Simulation summary

* Fe10BeZn (P4/mmm): r2SCAN computed band-gap energy 0.00 eV
* ZnLi2Si2Te2Se4 (Fdd2): r²SCANh computed band-gap energy 2.94 eV
* ZrHf2O5S (P21/c): HSE06 computed band-gap energy 2.94 eV
* ordered CaHf0.5Ti0.5O3 (P21/c): HSE06 computed band-gap energy 4.64 eV